DFT results

HfZrO$_{4}$ (#7), Sr–Sc defect pair (Sr$_{\mathrm{Hf}}$–Sc$_{\mathrm{Hf}}$), polar orthorhombic phase, Hf and Zr in alternate (001) planes, charge 0, spin 1/2, about C1 symmetry, nucleus: Sr with 8 O at 2.32 to 3.12 Å, part of the defect, 2.32 Å from the atom with the most spin; r²SCAN on HSE06 geometries (remark: a lower, rearranged state exists); nuclear quadrupole coupling constant of ⁸⁷Sr: 56.1 MHz; net spin within the atom's Voronoi cell: 0.021 electrons
monoclinic ZrO2 (P21/c), Nb on Zr's site next to Sr on Zr's site, charge 0, spin 1/2, about C1 symmetry, nucleus: Sr with 7 O at 2.34 to 2.47 Å, part of the defect, 2.38 Å from the atom with the most spin; DD-PBE0 on HSE06 geometries (remark: this charge is never the stable one; the sign means little, as η is near 1); nuclear quadrupole coupling constant of ⁸⁷Sr: -63.9 MHz
monoclinic HfO$_{2}$ (#14), W–Sr defect pair (W$_{\mathrm{Hf}}$–Sr$_{\mathrm{Hf}}$), charge -1, spin 1/2, about C1 symmetry, nucleus: Sr with 7 O at 2.28 to 2.46 Å, part of the defect, 3.32 Å from the atom with the most spin; PBEsol on HSE06 geometries; nuclear quadrupole coupling constant of ⁸⁷Sr: 42.9 MHz; net spin within the atom's Voronoi cell: 0.001 electrons